Simulation summary

## SrGaAlTe4 (space group P4/nbm), electrons
r²SCAN + SOC results
thermoelectric power (TEP) at 600 K with doping of 1e+18 per cubic centimetre: -415 uV/K
thermoelectric power (TEP) at 600 K with doping of 1e+19 per cubic centimetre: -224 uV/K
thermoelectric power (TEP) at 600 K with doping of 1e+20 per cubic centimetre: -79 uV/K

## Na₂RbBO₃ (space group Pmmn, No. 59), n-type carriers
r²SCAN + SOC results
thermoelectric power (TEP) at 600 K with doping of 1e+18 per cubic centimetre: -486 uV/K
thermoelectric power (TEP) at 600 K with doping of 1e+19 per cubic centimetre: -291 uV/K
thermoelectric power (TEP) at 600 K with doping of 1e+20 per cubic centimetre: -119 uV/K

## SiAsS₃ (space group C2/m, No. 12), n-type carriers
r²SCAN + SOC results
thermoelectric power (TEP) at 600 K with doping of 1e+18 per cubic centimetre: -681 uV/K
thermoelectric power (TEP) at 600 K with doping of 1e+19 per cubic centimetre: -483 uV/K
thermoelectric power (TEP) at 600 K with doping of 1e+20 per cubic centimetre: -291 uV/K
thermoelectric power (TEP) at 600 K with doping of 1e+21 per cubic centimetre: -130 uV/K

## PtRb₃H₅ (space group P4/mbm, No. 127), n-type carriers
HSE06 + SOC results
thermoelectric power (TEP) at 600 K with doping of 1e+18 per cubic centimetre: -700 uV/K
thermoelectric power (TEP) at 600 K with doping of 1e+19 per cubic centimetre: -501 uV/K
thermoelectric power (TEP) at 600 K with doping of 1e+20 per cubic centimetre: -304 uV/K
thermoelectric power (TEP) at 600 K with doping of 1e+21 per cubic centimetre: -115 uV/K

## orthorhombic Mo₃Al₂O₁₂, n-type carriers
r²SCAN + SOC results
remark: The electrons are so heavy that they may hop rather than move in bands, which the calculation assumes
thermoelectric power (TEP) at 600 K with doping of 1e+18 per cubic centimetre: -815 uV/K
thermoelectric power (TEP) at 600 K with doping of 1e+19 per cubic centimetre: -616 uV/K
thermoelectric power (TEP) at 600 K with doping of 1e+20 per cubic centimetre: -418 uV/K
thermoelectric power (TEP) at 600 K with doping of 1e+21 per cubic centimetre: -221 uV/K

## LaPO4 (space group P21/c), holes
r²SCAN + SOC results
thermoelectric power (TEP) at 600 K with doping of 1e+18 per cubic centimetre: 764 uV/K
thermoelectric power (TEP) at 600 K with doping of 1e+19 per cubic centimetre: 566 uV/K
thermoelectric power (TEP) at 600 K with doping of 1e+20 per cubic centimetre: 368 uV/K
thermoelectric power (TEP) at 600 K with doping of 1e+21 per cubic centimetre: 180 uV/K

## γ-SeO₂, n-type carriers
r²SCAN + SOC results
thermoelectric power (TEP) at 600 K with doping of 1e+18 per cubic centimetre: -659 uV/K
thermoelectric power (TEP) at 600 K with doping of 1e+19 per cubic centimetre: -461 uV/K
thermoelectric power (TEP) at 600 K with doping of 1e+20 per cubic centimetre: -265 uV/K
thermoelectric power (TEP) at 600 K with doping of 1e+21 per cubic centimetre: -95 uV/K

## BaSi₆N₈ (space group Imm2, No. 44), p-type carriers
HSE06 + SOC results
thermoelectric power (TEP) at 600 K with doping of 1e+18 per cubic centimetre: 752 uV/K
thermoelectric power (TEP) at 600 K with doping of 1e+19 per cubic centimetre: 553 uV/K
thermoelectric power (TEP) at 600 K with doping of 1e+20 per cubic centimetre: 356 uV/K
thermoelectric power (TEP) at 600 K with doping of 1e+21 per cubic centimetre: 166 uV/K

## PrBr₃ (space group P6₃/m, No. 176), n-type carriers
r²SCAN + SOC results
thermoelectric power (TEP) at 600 K with doping of 1e+18 per cubic centimetre: -662 uV/K
thermoelectric power (TEP) at 600 K with doping of 1e+19 per cubic centimetre: -464 uV/K
thermoelectric power (TEP) at 600 K with doping of 1e+20 per cubic centimetre: -278 uV/K
thermoelectric power (TEP) at 600 K with doping of 1e+21 per cubic centimetre: -141 uV/K

## SrLu2O4 (space group Cmcm), holes
r²SCAN + SOC results
thermoelectric power (TEP) at 600 K with doping of 1e+18 per cubic centimetre: 745 uV/K
thermoelectric power (TEP) at 600 K with doping of 1e+19 per cubic centimetre: 547 uV/K
thermoelectric power (TEP) at 600 K with doping of 1e+20 per cubic centimetre: 350 uV/K
thermoelectric power (TEP) at 600 K with doping of 1e+21 per cubic centimetre: 165 uV/K

## rhombohedral BN, n-type carriers
HSE06 + SOC results
thermoelectric power (TEP) at 600 K with doping of 1e+18 per cubic centimetre: -646 uV/K
thermoelectric power (TEP) at 600 K with doping of 1e+19 per cubic centimetre: -448 uV/K
thermoelectric power (TEP) at 600 K with doping of 1e+20 per cubic centimetre: -255 uV/K
thermoelectric power (TEP) at 600 K with doping of 1e+21 per cubic centimetre: -97 uV/K

## orthorhombic YF₃, p-type carriers
r²SCAN + SOC results
remark: The holes are so heavy that they may hop rather than move in bands, which the calculation assumes
thermoelectric power (TEP) at 600 K with doping of 1e+18 per cubic centimetre: 886 uV/K
thermoelectric power (TEP) at 600 K with doping of 1e+19 per cubic centimetre: 687 uV/K
thermoelectric power (TEP) at 600 K with doping of 1e+20 per cubic centimetre: 489 uV/K
thermoelectric power (TEP) at 600 K with doping of 1e+21 per cubic centimetre: 290 uV/K

## Hf3ZrS8 (space group R-3m), holes
HSE06 + SOC results
thermoelectric power (TEP) at 600 K with doping of 1e+18 per cubic centimetre: 681 uV/K
thermoelectric power (TEP) at 600 K with doping of 1e+19 per cubic centimetre: 483 uV/K
thermoelectric power (TEP) at 600 K with doping of 1e+20 per cubic centimetre: 286 uV/K
thermoelectric power (TEP) at 600 K with doping of 1e+21 per cubic centimetre: 105 uV/K

## Y4TiO4Se4 (space group C2/m), holes
r²SCAN + SOC results
remark: The undoped crystal's own electrons and holes change the coefficient by 10 μV/K or more up to 10¹⁸ per cm³ at 600 K and up to 10²⁰ at 900 K, and the second set's often at heavier doping and lower temperature too. Those values, of which some even have their sign reversed, hang on the gap, and on giving electrons and holes the same relaxation time. r2SCAN usually makes a gap too narrow. HSE06 gives these bands a gap of 1.18 eV
thermoelectric power (TEP) at 600 K with doping of 1e+18 per cubic centimetre: 354 uV/K
thermoelectric power (TEP) at 600 K with doping of 1e+19 per cubic centimetre: 505 uV/K
thermoelectric power (TEP) at 600 K with doping of 1e+20 per cubic centimetre: 318 uV/K
thermoelectric power (TEP) at 600 K with doping of 1e+21 per cubic centimetre: 146 uV/K

## Bi3TaO7 (space group P-1), holes
HSE06 + SOC results
thermoelectric power (TEP) at 600 K with doping of 1e+18 per cubic centimetre: 695 uV/K
thermoelectric power (TEP) at 600 K with doping of 1e+19 per cubic centimetre: 497 uV/K
thermoelectric power (TEP) at 600 K with doping of 1e+20 per cubic centimetre: 301 uV/K
thermoelectric power (TEP) at 600 K with doping of 1e+21 per cubic centimetre: 114 uV/K

## BeGeAsP (space group Cc, No. 9), n-type carriers
r²SCAN + SOC results
remark: The undoped crystal's own electrons and holes change the coefficient by 10 μV/K or more up to 10¹⁸ per cm³ at 900 K, and the second set's often at heavier doping and lower temperature too. Those values hang on the gap, and on giving electrons and holes the same relaxation time. r2SCAN usually makes a gap too narrow. HSE06 gives these bands a gap of 1.33 eV
thermoelectric power (TEP) at 600 K with doping of 1e+18 per cubic centimetre: -530 uV/K
thermoelectric power (TEP) at 600 K with doping of 1e+19 per cubic centimetre: -335 uV/K
thermoelectric power (TEP) at 600 K with doping of 1e+20 per cubic centimetre: -163 uV/K
thermoelectric power (TEP) at 600 K with doping of 1e+21 per cubic centimetre: -71 uV/K